Simulation summary

rev-vdW-DF2 predicts that the reaction Ru(CH3C(CH2)CC(CH2)CH3)(dmpd)* → Ru(dmpd)* + CH3C(CH2)CC(CH2)CH3* on Ru(10-11) (dmpd: 2,4-dimethylpentadienyl) has a d(Ru–C) at the transition state for the bond being cleaved of 2.61 Å, a magnitude of the imaginary vibrational wavenumber at the saddle point, slab kept rigid of 65 cm-1, a Bader charge on the adsorbate in the transition state (net) of -0.96 e and a ΔZPE‡ (forward) of -0.03 eV.